Calculated properties

Q: What does HSEsol give for the (11-20) surface of Hg2ZnS2Se in P3m1 (8.3 Å film)?
A: The conduction band minimum below the vacuum level is 4.52 eV.

Q: What does HSEsol give for the (11-20) As1 B2 Sb1 surface in P3m1 (7.1 Å thick film)?
A: The calculated band-gap energy is 1.42 eV.